Within PBE0-D3(BJ)//ωB97X-D3(BJ), dissociative ionization of gaseous TiCl₂(NH₃) into TiCl(NH₃) + Cl⁺ + 2 e⁻ by electron impact (remark: not checked against measurements; a ground state's spin is unsure) is found to have a 0 K thermochemical limit for the reaction of 18.08 eV.

Within detailed balance with unit sticking on r²SCAN+rVV10//rev-vdW-DF2, Al(N(CH₃)₂)F₂ adspecies on the (110) surface of Al/Ni-terminated NiAl (remark: the same calculation in rev-vdW-DF2 missed its lab check on binding energies) is found to have a log10 k_des (s⁻¹) at 200 °C of -8.5, a log10 k_des (s⁻¹) at 300 °C of -3.8 and a log10 k_des (s⁻¹) at 400 °C of -0.6.